Simulation summary

the reaction HCO* → CH* + O* on Rh(111) precovered with 7.9 O per nm², 1.01 nm² cell
functional: harmonic transition-state theory on rev-vdW-DF2
remark: this method missed its lab check on clean surfaces' barriers; the layer rearranges into a higher form than its reference, and a lower one may exist; the search may have missed a lower arrangement of the layer
log10 of the forward rate constant in s⁻¹ (200 °C): -7.0
log10 of the forward rate constant in s⁻¹ (300 °C): -3.6
log10 of the forward rate constant in s⁻¹ (400 °C): -1.2
log10 of the backward rate constant in s⁻¹ (300 °C, per site at unit coverages): 2.2

Al(Me-amd)I2(ads) → AlI₂(ads) + Me-amd(ads) on NiAl(110) (Al/Ni-terminated), Me-amd: N,N'-dimethylacetamidinate
functional: harmonic transition-state theory on r2SCAN+rVV10//rev-vdW-DF2
remark: the same calculation in rev-vdW-DF2 missed its lab check on barriers
log10 of the forward rate constant in s⁻¹ (200 °C): 8.9
log10 of the forward rate constant in s⁻¹ (300 °C): 9.5
log10 of the forward rate constant in s⁻¹ (400 °C): 10.0
log10 of the backward rate constant in s⁻¹ (300 °C, per site at unit coverages): 11.2
log10 of the reaction probability per collision from the gas (300 °C): 0.0

elementary step TaBr₅(ads) + Si(ads) → TaBr₄(ads) + SiBr(ads) on the Si-terminated (10-12) surface of TaSi₂
functional: harmonic transition-state theory on rev-vdW-DF2
remark: this method missed its lab check on barriers; the barrier may be far too high, as the path may not begin at the reactant's lowest pose
log10 of the forward rate constant in s⁻¹ (200 °C, per site at unit coverages): 0.9
log10 of the forward rate constant in s⁻¹ (300 °C, per site at unit coverages): 3.0
log10 of the forward rate constant in s⁻¹ (400 °C, per site at unit coverages): 4.5
log10 of the backward rate constant in s⁻¹ (300 °C, per site at unit coverages): -3.8

reaction Ru(MeCp)* + O* → Ru(cyclo[C(CH2)CHCHCHCH])* + OH* on Ru(0001)
functional: harmonic transition-state theory on RPBE//rev-vdW-DF2
remark: no saddle was found on the path
log10 of the forward rate constant in s⁻¹ (200 °C, per site at unit coverages): -3.0
log10 of the forward rate constant in s⁻¹ (300 °C, per site at unit coverages): -0.2
log10 of the forward rate constant in s⁻¹ (400 °C, per site at unit coverages): 1.9
log10 of the backward rate constant in s⁻¹ (300 °C, per site at unit coverages): 10.1

reaction Al(CH3CH(CH2)CH3)3* → Al(CH3CH(CH2)CH3)2* + CH3CH(CH2)CH3* on Al-terminated θ-CuAl2(001) precovered with 2.7 CH3CH(CH2)CH3 per nm², 1.83 nm² cell
functional: harmonic transition-state theory on rev-vdW-DF2
remark: this method missed its lab check on clean surfaces' barriers; the layer rearranges into a higher form than its reference, and a lower one may exist; it may split as it lands; the search may have missed a lower arrangement of the layer; no saddle, as the path falls straight to the products; may be too fast, as any rise to the separated fragments isn't counted
log10 of the forward rate constant in s⁻¹ (200 °C): 10.4
log10 of the forward rate constant in s⁻¹ (300 °C): 10.8
log10 of the forward rate constant in s⁻¹ (400 °C): 11.1

reaction Si₂H₆* + Br* → SiH₃SiH₂* + HBr* on Si-terminated C54-TiSi₂(111)
functional: harmonic transition-state theory on RPBE//rev-vdW-DF2
log10 of the forward rate constant in s⁻¹ (200 °C, per site at unit coverages): 2.4
log10 of the forward rate constant in s⁻¹ (300 °C, per site at unit coverages): 4.2
log10 of the forward rate constant in s⁻¹ (400 °C, per site at unit coverages): 5.4
log10 of the backward rate constant in s⁻¹ (300 °C, per site at unit coverages): 9.2

Ti(NH₂)Br₂ + H → Ti(NH₂)Br + HBr reaction with all species adsorbed on N/Ti-terminated TiN(100)
functional: harmonic transition-state theory on rev-vdW-DF2
remark: this method missed its lab check on barriers; the saddle is only one stage's, and another may be higher; freeing the products takes more than this barrier; DFT didn't follow the whole path; a reactant or product has no intact minimum
log10 of the forward rate constant in s⁻¹ (200 °C, per site at unit coverages): -7.6
log10 of the forward rate constant in s⁻¹ (300 °C, per site at unit coverages): -4.0
log10 of the forward rate constant in s⁻¹ (400 °C, per site at unit coverages): -1.5

the reaction SiCl(CH3)2* → Si(CH3)2* + Cl* on Co(0001)
functional: harmonic transition-state theory on rev-vdW-DF2
remark: this method missed its lab check on barriers
log10 of the forward rate constant in s⁻¹ (200 °C): 12.1
log10 of the forward rate constant in s⁻¹ (300 °C): 12.1
log10 of the forward rate constant in s⁻¹ (400 °C): 12.2
log10 of the backward rate constant in s⁻¹ (300 °C, per site at unit coverages): 8.3

HCO* → CO* + H* on the Mo/Si-terminated (110) surface of tetragonal MoSi₂
functional: harmonic transition-state theory on optB88-vdW//rev-vdW-DF2
remark: the same calculation in rev-vdW-DF2 missed its lab check on barriers
log10 of the forward rate constant in s⁻¹ (200 °C): 3.5
log10 of the forward rate constant in s⁻¹ (300 °C): 5.4
log10 of the forward rate constant in s⁻¹ (400 °C): 6.7
log10 of the backward rate constant in s⁻¹ (300 °C, per site at unit coverages): 0.5

dissociation of adsorbed PO into adsorbed O and P on Ir(211)
functional: harmonic transition-state theory on r2SCAN+rVV10//rev-vdW-DF2
remark: the same calculation in rev-vdW-DF2 missed its lab check on barriers
log10 of the forward rate constant in s⁻¹ (200 °C): 3.0
log10 of the forward rate constant in s⁻¹ (300 °C): 4.6
log10 of the forward rate constant in s⁻¹ (400 °C): 5.8
log10 of the backward rate constant in s⁻¹ (300 °C, per site at unit coverages): 1.3

CH₃C(CH₂)(CH₃)N* → CH₃C(CH₂)CH₃* + N* on W(110)
functional: harmonic transition-state theory on r2SCAN+rVV10//rev-vdW-DF2
remark: the same calculation in rev-vdW-DF2 missed its lab check on barriers
log10 of the forward rate constant in s⁻¹ (200 °C): 6.2
log10 of the forward rate constant in s⁻¹ (300 °C): 7.4
log10 of the forward rate constant in s⁻¹ (400 °C): 8.3
log10 of the backward rate constant in s⁻¹ (300 °C, per site at unit coverages): 1.0

the reaction AlCpCl* → AlCl* + (Cp)* on Al-terminated Al3Ta(110)
functional: harmonic transition-state theory on optB88-vdW//rev-vdW-DF2
remark: the same calculation in rev-vdW-DF2 missed its lab check on barriers
log10 of the forward rate constant in s⁻¹ (200 °C): 5.5
log10 of the forward rate constant in s⁻¹ (300 °C): 6.8
log10 of the forward rate constant in s⁻¹ (400 °C): 7.7
log10 of the backward rate constant in s⁻¹ (300 °C, per site at unit coverages): 10.5

reaction tmeda* → CH3N(CH2)CH2CH2N(CH3)CH3* + H* on Co/Si-terminated CoSi(100), tmeda: tetramethylethylenediamine
functional: harmonic transition-state theory on rev-vdW-DF2
remark: this method missed its lab check on barriers
log10 of the forward rate constant in s⁻¹ (200 °C): 5.9
log10 of the forward rate constant in s⁻¹ (300 °C): 7.1
log10 of the forward rate constant in s⁻¹ (400 °C): 8.0
log10 of the backward rate constant in s⁻¹ (300 °C, per site at unit coverages): 8.8
log10 of the reaction probability per collision from the gas (300 °C): 0.0

dissociation of adsorbed BO into adsorbed B and O on Al/Rh-terminated RhAl(110)
functional: harmonic transition-state theory on RPBE//rev-vdW-DF2
log10 of the forward rate constant in s⁻¹ (200 °C): -10.7
log10 of the forward rate constant in s⁻¹ (300 °C): -6.9
log10 of the forward rate constant in s⁻¹ (400 °C): -4.2
log10 of the backward rate constant in s⁻¹ (300 °C, per site at unit coverages): 5.7

*WOF → *WF + *O on t-WSi₂(112) (tetragonal phase, Si-terminated)
functional: harmonic transition-state theory on RPBE//rev-vdW-DF2
log10 of the forward rate constant in s⁻¹ (200 °C): 1.4
log10 of the forward rate constant in s⁻¹ (300 °C): 3.5
log10 of the forward rate constant in s⁻¹ (400 °C): 4.9

the reaction MoH((CH3)3CN)2Cl* + H* → Mo((CH3)3CN)2Cl* + H2* on Mo(110)
functional: harmonic transition-state theory on RPBE//rev-vdW-DF2
remark: a ligand is bound by another atom than usual; probably too high; only an estimate, as no saddle converged; further bonds break past the saddle
log10 of the forward rate constant in s⁻¹ (200 °C, per site at unit coverages): -1.9
log10 of the forward rate constant in s⁻¹ (300 °C, per site at unit coverages): 1.1
log10 of the forward rate constant in s⁻¹ (400 °C, per site at unit coverages): 3.2

the reaction acac* → CH3CCHC(CH3)O* + O* on Al/Co-terminated CoAl(110), acac: acetylacetonate
functional: harmonic transition-state theory on rev-vdW-DF2
remark: this method missed its lab check on barriers
log10 of the forward rate constant in s⁻¹ (200 °C): 7.5
log10 of the forward rate constant in s⁻¹ (300 °C): 8.5
log10 of the forward rate constant in s⁻¹ (400 °C): 9.3
log10 of the backward rate constant in s⁻¹ (300 °C, per site at unit coverages): 5.5

dissociation of adsorbed Hf(NH₂)Br into adsorbed Hf(NH)Br and H on the Hf/N-terminated HfN(100) surface
functional: harmonic transition-state theory on r2SCAN+rVV10//rev-vdW-DF2
remark: the same calculation in rev-vdW-DF2 missed its lab check on barriers; the program warned about an electronic state; the barrier may be too low, as DFT didn't follow the whole path
log10 of the forward rate constant in s⁻¹ (200 °C): 5.7
log10 of the forward rate constant in s⁻¹ (300 °C): 7.0
log10 of the forward rate constant in s⁻¹ (400 °C): 7.9
log10 of the backward rate constant in s⁻¹ (300 °C, per site at unit coverages): 0.7

dissociation of adsorbed CH₂C into adsorbed CHC and H on the Si/Ti-terminated Ti₅Si₃(0001) surface
functional: harmonic transition-state theory on RPBE//rev-vdW-DF2
remark: its magnetic state may differ from rev-vdW-DF2's; the program warned about an electronic state
log10 of the forward rate constant in s⁻¹ (200 °C): 9.9
log10 of the forward rate constant in s⁻¹ (300 °C): 10.4
log10 of the forward rate constant in s⁻¹ (400 °C): 10.7
log10 of the backward rate constant in s⁻¹ (300 °C, per site at unit coverages): -4.5

reaction Ta(N(CH3)2)N* → TaN* + N(CH3)2* on N-terminated ε-TaN(10-11)
functional: harmonic transition-state theory on RPBE//rev-vdW-DF2
log10 of the forward rate constant in s⁻¹ (200 °C): 1.9
log10 of the forward rate constant in s⁻¹ (300 °C): 3.8
log10 of the forward rate constant in s⁻¹ (400 °C): 5.0
log10 of the backward rate constant in s⁻¹ (300 °C, per site at unit coverages): 7.2

dissociation of adsorbed CH₃CH(CH₂)CH₃ into adsorbed CH₃C(CH₂)CH₃ and H on the Al/Sc-terminated Al₃Sc(111) surface
functional: harmonic transition-state theory on rev-vdW-DF2
remark: this method missed its lab check on barriers
log10 of the forward rate constant in s⁻¹ (200 °C): 7.8
log10 of the forward rate constant in s⁻¹ (300 °C): 8.8
log10 of the forward rate constant in s⁻¹ (400 °C): 9.5
log10 of the backward rate constant in s⁻¹ (300 °C, per site at unit coverages): 8.2

CH₃CHCHC(CH₃)O* → CH₃CCHC(CH₃)O* + H* on the Si-terminated CoSi₂(111) surface
functional: harmonic transition-state theory on optB88-vdW//rev-vdW-DF2
remark: the same calculation in rev-vdW-DF2 missed its lab check on barriers
log10 of the forward rate constant in s⁻¹ (200 °C): 8.8
log10 of the forward rate constant in s⁻¹ (300 °C): 9.6
log10 of the forward rate constant in s⁻¹ (400 °C): 10.2
log10 of the backward rate constant in s⁻¹ (300 °C, per site at unit coverages): 10.3
log10 of the reaction probability per collision from the gas (300 °C): 0.0

NH₂* → NH* + H* on the Si-terminated NbSi₂(10-12) surface
functional: harmonic transition-state theory on optB88-vdW//rev-vdW-DF2
remark: the same calculation in rev-vdW-DF2 missed its lab check on barriers; the surface itself rearranges
log10 of the forward rate constant in s⁻¹ (200 °C): 1.3
log10 of the forward rate constant in s⁻¹ (300 °C): 3.4
log10 of the forward rate constant in s⁻¹ (400 °C): 4.8
log10 of the backward rate constant in s⁻¹ (300 °C, per site at unit coverages): 0.0

SiH₃I* → SiH₂I* + H* on Cu(111)
functional: harmonic transition-state theory on RPBE//rev-vdW-DF2
remark: the reactant is unbound in this method, so this means little
log10 of the forward rate constant in s⁻¹ (200 °C): 13.0
log10 of the forward rate constant in s⁻¹ (300 °C): 13.0
log10 of the forward rate constant in s⁻¹ (400 °C): 13.1

reaction Ni(dmap)2* → Ni(CH3N(CH2)CH2CH(CH3)O)(dmap)* + H* on Ni(111), dmap: 1-dimethylamino-2-propoxide
functional: harmonic transition-state theory on optB88-vdW//rev-vdW-DF2
remark: the same calculation in rev-vdW-DF2 missed its lab check on barriers
log10 of the forward rate constant in s⁻¹ (200 °C): 4.5
log10 of the forward rate constant in s⁻¹ (300 °C): 5.9
log10 of the forward rate constant in s⁻¹ (400 °C): 6.9
log10 of the backward rate constant in s⁻¹ (300 °C, per site at unit coverages): 3.2
log10 of the reaction probability per collision from the gas (300 °C): 0.0

dissociation of adsorbed CO into adsorbed C and O atoms on the Ni/Si-terminated NiSi(111) surface
functional: harmonic transition-state theory on r2SCAN+rVV10//rev-vdW-DF2
remark: the same calculation in rev-vdW-DF2 missed its lab check on barriers
log10 of the forward rate constant in s⁻¹ (200 °C): 3.2
log10 of the forward rate constant in s⁻¹ (300 °C): 4.7
log10 of the forward rate constant in s⁻¹ (400 °C): 5.8
log10 of the reaction probability per collision from the gas (300 °C): -2.3

the reaction CH2C(C)CH2* → CH2CC* + CH2* on Mo/N-terminated β-Mo2N(001)
functional: harmonic transition-state theory on optB88-vdW//rev-vdW-DF2
remark: the same calculation in rev-vdW-DF2 missed its lab check on barriers; the program warned about an electronic state
log10 of the forward rate constant in s⁻¹ (200 °C): -2.6
log10 of the forward rate constant in s⁻¹ (300 °C): 0.3
log10 of the forward rate constant in s⁻¹ (400 °C): 2.3
log10 of the backward rate constant in s⁻¹ (300 °C, per site at unit coverages): 1.9

the reaction CCN* → CN* + C* on Si-terminated Mo3Si(110)
functional: harmonic transition-state theory on rev-vdW-DF2
remark: this method missed its lab check on barriers
log10 of the forward rate constant in s⁻¹ (200 °C): -2.8
log10 of the forward rate constant in s⁻¹ (300 °C): 0.1
log10 of the forward rate constant in s⁻¹ (400 °C): 2.2
log10 of the backward rate constant in s⁻¹ (300 °C, per site at unit coverages): 7.8

O₂* → 2 O* on the Al-terminated (100) surface of RuAl
functional: harmonic transition-state theory on r2SCAN+rVV10//rev-vdW-DF2
remark: the same calculation in rev-vdW-DF2 missed its lab check on barriers; it probably has a faster way to split; the saddle is mainly another motion than the bond's breaking
log10 of the forward rate constant in s⁻¹ (200 °C): 11.6
log10 of the forward rate constant in s⁻¹ (300 °C): 11.8
log10 of the forward rate constant in s⁻¹ (400 °C): 11.8
log10 of the backward rate constant in s⁻¹ (300 °C, per site at unit coverages): -20.4
log10 of the reaction probability per collision from the gas (300 °C): 0.0